Calculations on a (001)-oriented polar orthorhombic Hf0.5Zr0.5O2 film (space group Pca2_1) between two short-circuited RuAl(110) electrodes (10 cation layers thick, ordered alloy, CsCl-type RuAl strained to match the film, abrupt interfaces, single domain, polarization relative to cubic fluorite) with r2SCAN+rVV10 (remark: not checked against measurements) yield a lower principal strain of the electrode to fit the film (positive if tensile) of 1.6 % and a higher principal strain of the electrode to fit the film (positive if tensile) of 3.4 %.